DFT results

Si at the bcc Ta Σ5 (310)[001] symmetric tilt GB, most stable site, one solute atom per 1.04 nm² / r2SCAN / minimum Si-Ta distance from the solute: 2.64 angstrom / Bader charge of solute Si: -1.43 e / Voronoi volume of the Si solute: 15.8 Å^3